Calculated properties

At the r²SCAN+rVV10 level, potassium gold selenide (KAuSe2) (P4/mbm) (temp. 600 K) shows a grain-interior phonon thermal conductivity parallel to a at 100 nm grain size of 0.37 W/(m K), a b-axis lattice thermal conductivity of a single 100 nm grain of 0.37 W/(m K) and a κL along c in a single 100 nm grain of 3.0 W/(m K).
According to r2SCAN meta-GGA, zinc manganese chromium selenide (ZnMnCr4Se8) (F-43m) has an rms vibrational amplitude of zinc along a single axis at T = 298 K of 0.098 Å, an rms vibrational amplitude of manganese along a single axis at T = 298 K of 0.094 Å, an rms vibrational amplitude of chromium along a single axis at T = 298 K of 0.081 Å and an rms vibrational amplitude of selenium along a single axis at T = 298 K of 0.085 Å.
At the r2SCAN meta-GGA level, Ca4YO(BO3)3 (Cm) (remark: signs depend on the cell's orientation) shows a piezoelectric coefficient d31 of 2.4 pC/N, a piezoelectric coefficient d32 of 3.2 pC/N, a piezoelectric coefficient d33 of -3.4 pC/N and a piezoelectric coefficient d35 of -1.8 pC/N.
According to r²SCAN+U and HSE06, monoclinic Mo2FeBi3O12 has a centre of the most intense infrared absorption band of 720 cm⁻¹, an absolute infrared intensity of the most intense band of 3346 km/mol, a total infrared intensity of 20812 km/mol and a max. polar LO freq. of 909 cm⁻¹.
At the r²SCAN+rVV10 level, magnesium zinc telluride (MgZnTe2) (Cm) (temp. 300 K) shows a phonon frequency below which 50% of the heat is carried of 32 cm⁻¹ and a phonon frequency below which 90% of the heat is carried of 72 cm⁻¹.
At the r2SCAN meta-GGA level, strontium copper zirconium sulfide (Sr2Cu2ZrS5) (C2/m) shows a root mean square displacement (RMSD) of Sr along the crystallographic a axis at 298 K of 0.107 Å, a square root of the b-axis mean-square displacement of Sr at 298 K of 0.087 Å, a root mean square atomic displacement (Sr, ∥ c, 298 K) of 0.148 Å, a root mean square displacement (RMSD) of Cu along the crystallographic a axis at 298 K of 0.107 Å, a square root of the b-axis mean-square displacement of Cu at 298 K of 0.118 Å and a root mean square atomic displacement (Cu, ∥ c, 298 K) of 0.102 Å.
According to r²SCAN with spin–orbit coupling, holes in SnSe2 (Fd-3m) (remark: The undoped crystal's own electrons and holes change the coefficient by 10 μV/K or more up to 10¹⁹ per cm³ at 600 K and up to 10²⁰ at 900 K, and the second set's often at heavier doping and lower temperature too. Those values, of which some even have their sign reversed, hang on the gap, and on giving electrons and holes the same relaxation time. r2SCAN usually makes a gap too narrow. HSE06 gives these bands a gap of 0.92 eV) has a thermoelectric power at 900 K and a carrier density of 1e+18 cm⁻³ of -155 uV/K, a thermoelectric power at 900 K and a carrier density of 1e+19 cm⁻³ of 0 uV/K, a thermoelectric power at 900 K and a carrier density of 1e+20 cm⁻³ of 388 uV/K and a thermoelectric power at 900 K and a carrier density of 1e+21 cm⁻³ of 227 uV/K.
According to r²SCAN+rVV10, magnesium mercury selenide (MgHgSe2) (P21/m) (temp. 300 K) has a phonon frequency below which 50% of the heat is carried of 39 cm⁻¹ and a phonon frequency below which 90% of the heat is carried of 123 cm⁻¹.
According to HSE06 with spin–orbit coupling, electrons in strontium gallium aluminum sulfide (SrGaAlS4) (P4/nbm) has a thermoelectric power at 900 K and a carrier density of 1e+18 cm⁻³ of -530 uV/K, a thermoelectric power at 900 K and a carrier density of 1e+19 cm⁻³ of -334 uV/K and a thermoelectric power at 900 K and a carrier density of 1e+20 cm⁻³ of -159 uV/K.
According to r²SCAN+rVV10, silver gold aluminum telluride (AgAuAl2Te4) (I-4) has an rms vibrational amplitude of silver along a single axis at T = 298 K of 0.175 Å, an rms vibrational amplitude of gold along a single axis at T = 298 K of 0.205 Å, an rms vibrational amplitude of aluminum along a single axis at T = 298 K of 0.120 Å and an rms vibrational amplitude of tellurium along a single axis at T = 298 K of 0.127 Å.
According to HSE06 with spin–orbit coupling, SrGe3S4 (Pm) has an undoped Seebeck coefficient α at 600 K (scattering rate ∝ DOS) of -890 uV/K and an undoped Seebeck coefficient α at 900 K (scattering rate ∝ DOS) of -614 uV/K.
According to r²SCAN with spin–orbit coupling, AgC2O2 (P21/c) has an intrinsic conductivity per unit relaxation time (σ/τ) along the best-conducting principal axis at T = 900 K of 0.00054 ×10¹⁸ per Ω m s, a second-largest eigenvalue of the σ/τ tensor at zero doping and 900 K of 0.00044 ×10¹⁸ per Ω m s and an undoped electrical conductivity over relaxation time along the third principal axis at 900 K of 0.00043 ×10¹⁸ per Ω m s.